Crystal & Symmetry & Theory & Remark & net magnetic moment μ [μB per atom] \\
\hline
InKSe2 & C2/c, #15 & r²SCAN+rVV10 & - & 0.0 \\
CaCoCrSe6W & P-1, #2 & r²SCAN & the magnetic order is undecided & 0.2 \\
Na3PbS & R-3m & r²SCAN+rVV10 & - & 0.0 \\
As3LaLi6 & P6_3mc, #186 & r²SCAN & - & 0.0 \\